First-principles data

Crystal, Symmetry, Case, Functional, Bulk modulus [GPa]
InAlGaN₃, "Pmm2, no. 25", 1 + 1 superlattice, DFT (PBE), 159